First-principles data

With r²SCAN, we obtain for DyCd$_3$ (010) (Cmcm) (terminated by Cd over Dy) a work function Φ of 3.5 eV.
With r²SCAN, we obtain for the (0001) surface of Hf3TaC4 (R-3m) (ending in C over Ta) a work function Φ of 7.0 eV.
With r²SCAN, we obtain for a (100)-oriented surface of monoclinic CoFeY₂Ge₂C (Cm) (Y termination above C, Y, Ge and Fe) a work function Φ of 2.8 eV.
Calculations on the (100) surface of CaCu4In (F-43m) (ending in Ca over 2 Cu) with r²SCAN yield a work function Φ of 2.4 eV.
With r²SCAN, we obtain for Y$_4$RhZn$_2$Al (10$\bar{1}$1) (R$\bar{3}$m) (terminated by Al over Y) a work function Φ of 3.7 eV.
With r²SCAN, we obtain for Pt$_5$GaP (001) (P4/mmm) (terminated by half a layer of P over 2 Pt) a work function Φ of 5.6 eV.
With r²SCAN, we obtain for SrRh$_2$ (110) (Fd$\bar{3}$m) (terminated by Rh over SrRh) a work function Φ of 3.7 eV.
Calculations on the (101) surface of Ag6CrSiO8 (I41/amd) (ending in O (out of AgSiO2) over Ag) with r²SCAN yield a work function Φ of 6.1 eV.
With r²SCAN, we obtain for Ca$_2$MnAlO$_5$ (110) (Ima2) (terminated by Mn over CaO) a work function Φ of 3.0 eV.
With r²SCAN, we obtain for SrAu$_3$Al$_2$ (001) (Pnma) (terminated by Sr (out of SrAu) over Au (out of SrAu) and 2 Al) a work function Φ of 2.9 eV.
With r²SCAN, we obtain for La$_2$Al$_3$Ge$_4$ (101) (Cmce) (terminated by La over Ge) a work function Φ of 3.7 eV.
With r²SCAN, we obtain for Heusler Pd$_2$TiAl (100) (Fm$\bar{3}$m) (terminated by 2 Pd over TiAl) a work function Φ of 4.6 eV.
With r²SCAN, we obtain for TmCd$_2$ (0001) (P6/mmm) (terminated by half a layer of Tm over 2 Cd) a work function Φ of 2.9 eV.
With r²SCAN, we obtain for Li$_2$AuSn$_2$ (103) (I4$_1$/amd) (terminated by Li over Li and AuSn$_2$) a work function Φ of 3.8 eV.
With r²SCAN, we obtain for LaYCuSi$_3$ (010) (Fmmm) (terminated by LaY over CuSi$_3$) a work function Φ of 3.4 eV.
With r²SCAN, we obtain for the (100) surface of L12 MnPt3 (Pm-3m) (ending in 2 Pt over MnPt) a work function Φ of 5.4 eV.
Calculations on ScMgPd$_2$Ga$_2$ (10$\bar{1}$1) (P$\bar{3}$m1) (terminated by Mg over Pd) with r²SCAN yield a work function Φ of 3.9 eV.
Calculations on Ba$_6$Sn$_2$NF (111) (Fm$\bar{3}$m) (terminated by F over Ba$_3$Sn) with r2SCAN+rVV10 yield a work function Φ of 2.7 eV.
Calculations on HfP$_2$ (100) (Pnma) (terminated by P over P and Hf) with r²SCAN yield a work function Φ of 4.3 eV.
Calculations on the (011) surface of Ba6Ge5N2 (Pmmn) (ending in half a plane of Ba over Ge) with r²SCAN yield a work function Φ of 2.7 eV.
Calculations on the (110) surface of Sc6Rh7Al16 (Fm-3m) (ending in 2 Al over 2 Sc) with r²SCAN yield a work function Φ of 4.0 eV.
Calculations on La$_2$AlSb$_4$ (001) (P$\bar{4}$m2) (terminated by half a layer of Al over Sb) with r2SCAN+rVV10 yield a work function Φ of 4.2 eV.
With r²SCAN, we obtain for the (210) surface of cubic SrRuO3 (Pm-3m) (ending in RuO (out of RuO2) over SrO) a work function Φ of 4.1 eV. As measured, SrRuO3 (Pnma) has a work function of 5.3 eV (approximate value).
Calculations on the (001) surface of Nb7Se12 (C2/m) (ending in 3 Se over 3 Nb, 3 Se and Nb) with r2SCAN+rVV10 yield a work function Φ of 5.7 eV.
With r²SCAN, we obtain for Y$_2$PtSn (10$\bar{1}$) (P2$_1$/m) (terminated by Sn over Y) a work function Φ of 4.0 eV.
With r²SCAN, we obtain for the (100) surface of LaRhC2 (P41) (ending in La2C over Rh2C3) a work function Φ of 3.3 eV.
With r²SCAN, we obtain for the (031) surface of MgZr6N (P-1) (ending in 3 Zr over MgN) a work function Φ of 3.2 eV.
Calculations on Pd$_8$Al$_{21}$ (101) (I4$_1$/a) (terminated by Al over PdAl$_3$) with r²SCAN yield a work function Φ of 4.3 eV.
Calculations on Zr$_3$IrS (001) (Cmcm) (terminated by half a layer of S over Zr) with r²SCAN yield a work function Φ of 3.8 eV.
With r²SCAN, we obtain for MnB$_4$ (010) (Pnnm) (terminated by B over B and Mn) a work function Φ of 5.2 eV.
With r²SCAN, we obtain for ScMg$_5$In$_2$ (011) (Amm2) (terminated by ScMg over MgIn) a work function Φ of 3.6 eV.
With r²SCAN, we obtain for CuIrSiS$_4$ (101) (Imma) (terminated by Cu over 3 S) a work function Φ of 6.0 eV.